First-principles data

crystal & space group & system & functional & remark & hafnium-177 hyperfine interaction tensor eigenvalue closest to zero [MHz] & ¹⁷⁷Hf principal hyperfine coupling constant (middle by magnitude) [MHz] & ¹⁷⁷Hf principal hyperfine coupling constant (largest in magnitude) [MHz] \\
\hline
monoclinic HfO2 & P21/c & F on O's site next to Nb on Hf's site, charge +1, spin 1/2, on the O site with 3 Hf at a mean 2.08 Å, about C1 symmetry, nucleus: Hf with 7 O at 2.04 to 2.25 Å, 3.37 Å from the atom with the most spin & HSE & hardly checked against measurements for such a metal; the isotropic part lacks core polarization & 16.5 & 17.3 & 18.5 \\
cubic Y2O3 & Ia-3 & Hf on Y's site next to interstitial H, charge -1, spin 1/2, on the Y site with 6 O at a mean 2.28 Å, about C1 symmetry, nucleus: Hf with 6 O at 2.06 to 2.14 Å, part of the defect, 3.52 Å from the atom with the most spin & HSE & hardly checked against measurements for such a metal; the isotropic part lacks core polarization & 13.2 & 13.3 & 13.8 \\